{"formula": "surface reaction MoO(C2H5)F3_ads → MoOF3_ads + C2H5_ads over Mo(110)", "xc": "optB88-vdW//rev-vdW-DF2", "remark": "this method puts whole depositions too far uphill", "ΔE_r (each adsorbed species calculated separately) [eV]": -0.56}
{"formula": "InP (space group F-43m) doped with 6.1×10²⁰ cm⁻³ Mg occupying 3.12% of the In sublattice", "case": "periodically repeated neutral impurity, at the pure host's r2SCAN+rVV10 lattice constants, SOC not included", "xc": "HSE06 on r2SCAN geometries", "remark": "this method missed its lab check", "optical bandgap increase with E_F lowered rigidly in the undoped host bands to give the same hole count [eV]": 0.337, "optical m* (undoped host, RBA, same hole density p) [m_0]": 0.496, "rigid-band unscreened plasma energy of the pristine host at equal hole density [eV]": 1.31}
{"formula": "ordered Hf0.5Zr0.5O2", "sg": "Pc", "case": "oxygen divacancy, polar orthorhombic phase, Hf and Zr in alternate (001) planes, charge -1, spin 1/2, on the O site with 2 Hf and 2 Zr at a mean 2.19 Å and the O site with 2 Hf and 2 Zr at a mean 2.19 Å, about C1 symmetry, nucleus: Hf with 6 O at 2.04 to 2.23 Å, 3.86 Å from the atom with the most spin", "xc": "r2SCAN on HSE06 geometries", "remark": "hardly checked against measurements for such a metal; this charge is never the stable one; the isotropic part lacks core polarization", "A_iso(¹⁷⁷Hf) [MHz]": 57.9, "¹⁷⁷Hf dipolar HFC A_dip (A∥ = A_iso + 2A_dip) [MHz]": 4.33}
{"formula": "InAs (space group F-43m) doped with 6.6×10²⁰ cm⁻³ S occupying 3.7% of the As sublattice", "case": "periodically repeated neutral impurity, at the pure host's r2SCAN+rVV10 lattice constants, SOC not included", "xc": "TASK on r2SCAN geometries", "remark": "the same calculation in HSE06 missed its lab check", "calculated band-gap change ΔE_g for jellium electron doping of the pure host to the same carrier concentration [eV]": -0.023}